Calculations on W₅B₂₁ (space group P6₃/m, #176) with vdW-DF-cx yield an isotropic modulus of rigidity of 242 GPa, a polycrystalline elastic modulus E of 567 GPa and a Poisson coefficient ν in the isotropic approximation of 0.171.
With MS2, we obtain for NaOsO₃ (space group Pnma, #62) an isotropic modulus of rigidity of 96.3 GPa, a polycrystalline elastic modulus E of 242 GPa, a Poisson coefficient ν in the isotropic approximation of 0.257, a C11 of 292 GPa, a C12 of 74.9 GPa and a C13 of 150 GPa.
Calculations on K₂Cd(CN)₄ (space group Fd3̄m, #227) with r2SCANh yield an isotropic modulus of rigidity of 3.03 GPa, a polycrystalline elastic modulus E of 8.57 GPa, a Poisson coefficient ν in the isotropic approximation of 0.416, a C11 of 22.1 GPa, a C12 of 14.3 GPa and a C13 of 14.3 GPa.
With LAK, we obtain for half-Heusler TiCoSb (space group F4̄3m, #216) an isotropic modulus of rigidity of 85.9 GPa, a polycrystalline elastic modulus E of 215 GPa, a Poisson coefficient ν in the isotropic approximation of 0.253, a C11 of 278 GPa, a C12 of 78.7 GPa and a C13 of 78.7 GPa. In experiments on TiCoSb (F-43m), the Young's modulus is 196 GPa (half-Heusler, polycrystal, PEM).